First-principles data

According to r²SCAN, Ta substituting for W in WMoO6 (space group P4cc) (1 in 4) (remark: doubtful: the moment doesn't fit the electron count, so bands are partly filled on this k-mesh) has a total magnetization of the cell of 0.556 μ_B and a maximum local spin moment of 0.070 μ_B. At the r²SCAN level, ordered BePbAs0.5P1.5 (space group R3m, No. 160) (remark: doubtful: the cell and its end members may not have kept one structure) shows an alloy formation enthalpy from the R3m parent compounds BePbAs2 and BePbP2 of 12.93 meV/atom. According to r²SCAN, a neutral Mn vacancy in CsMn2P2 (space group I4/mmm) (25-atom cell) (remark: doubtful: the run may have ended in a false, metastable or unconverged electronic or spin state) has an average DOS within approximately ±0.4 eV of the Fermi level of 0.455 states/eV per atom, a spin polarization ratio near the Fermi energy of -35.24 %, a total magnetization of the cell of 18.28 μ_B and a maximum local spin moment of 2.104 μ_B. According to SevenNet-l3i5 (machine-learned potential), Zr3CaBa2O9 (space group Amm2, No. 38) has a highest Γ-point phonon frequency of the simulation cell of 760.4 cm^-1. At the GGA-PBE level, PtIr3(010) (space group Pmmn, No. 59) (3.8 Å thin film) shows a work function Φ of 5.8 eV. According to LDA (VWN), CdSnTe2(11-20) (space group R-3m, No. 166) (8.6 Å thin film) (remark: doubtful: it includes the strain energy of another functional's geometry) has a specific surface energy of 0.4 J/m^2. According to GGA-PBEsol, a Va_Ti[0] center in rhombohedral TiBaO3 (space group R3m, No. 160) (35 atoms per supercell, pure elements as reference) has an E_form of 14.3 eV. At the vdW-DF level, a Fe_Co center in CoTiSb (space group R3m, No. 160) (doped with 25% iron, biaxially strained by -2% in the ordered crystal's own (111) plane) (remark: doubtful: the moment doesn't fit the electron count, so bands are partly filled on this k-mesh) shows a total magnetization of the cell of 0.625 μ_B and a maximum local spin moment of 0.607 μ_B. At the GGA-PBE level, the (11-20) surface of CoPd (space group R-3m) (6.7 Å film) shows an average nearest-neighbor distance ⟨d_NN⟩ of 2.505 angstrom, a slab thickness d between the centres of the outermost atoms of 5.431 angstrom and a shortest interatomic contact of 2.354 angstrom. At the GGA-PBEsol level, zinc-blende CdSe(110) (8.6 Å thin film) shows a CBM depth below vacuum of 4.3 eV. Measurements on CdSe (P63mc) find an electron affinity of 4.95 eV (approximate value). According to PBE+D3, an I_S center in ordered LaSe0.75S0.25 (space group Pm-3m, No. 221) (1/4 substitution) (remark: doubtful: it includes the strain energy of another functional's geometry) has a substitution energy E_sub of 1.8 eV. According to GGA-PBE, a Va_Os[0] center (6-fold site) in C14 Os2Zr (36-atom supercell) has a mean radial shift ⟨Δr⟩ of the defect's first neighbours (negative if inward) of -0.048 angstrom and a maximum host-atom displacement Δr_max of 0.049 angstrom. At the TPSS level, ordered AlP0.2As0.6Sb0.2 (space group R3m, No. 160) shows a calculated largest energy gap near the Fermi level of 0.492 eV and a calculated HOMO-LUMO gap of 0.492 eV. At the GGA-PBEsol level, Sn substituting for In in InHF2 (space group P4/mmm) (1 in 8) (remark: doubtful: it includes the strain energy of another functional's geometry) shows a substitution energy E_sub of 0.0 eV. According to WC, Cd2Hg3ZnTe6 (space group Cm) (remark: doubtful: the gap is so narrow that the bands may be inverted) has a directional harmonic mean hole mass ⟨1/m_h*⟩⁻¹ of 0.061 m0. According to WC, an ultrathin sheet of ordered As2Se1.5S1.5 (remark: doubtful) has an ionization potential of 5.6 eV. At the optB86b-vdW level, a (111) film of Ag2O (about 8 Å thick) shows an ionization potential of 5.2 eV. According to GGA-PBEsol, ZrTi3Si4 (space group Pm) has an average DOS within approximately ±0.4 eV of the Fermi level of 0.412 states/eV per atom. At the LDA level, a Va_Cd[0] center in CdPbTe2 (space group R-3m, No. 166) (28 atoms per supercell, pure elements as reference) (remark: doubtful: it includes the strain energy of another functional's geometry) shows an E_form of 1.2 eV. At the SevenNet-l3i5+D3(BJ) (machine-learned potential) level, AuRbO2(100) (space group Cmcm, No. 63) (9.4 Å thin film) shows a specific surface energy of 0.3 J/m^2. At the HSE06@PBE level, rock-salt PbTe(110) (space group Fm-3m, No. 225) (9.1 Å thin film) shows an ionization potential of 4.9 eV. Experimentally, PbTe (Fm-3m) has an ionisation energy of 5 eV (photoemission threshold). At the GGA-PBEsol level, Ir3RuO8 (space group Cmmm, No. 65) (remark: without LO-TO splitting) shows an ω_max(Γ) of 772 cm^-1. According to HSE06@PBE, ordered Ge0.5Si0.5O2 (space group P2_12_12, No. 18) has a calculated lowest direct bandgap of 4.776 eV. According to PBE+rVV10L, an As_S center in a sheet of ordered AlTe0.5Se0.25S0.25 (1/4 substitution) has a total magnetization of the cell of 0.986 μ_B and a maximum local spin moment of 0.200 μ_B.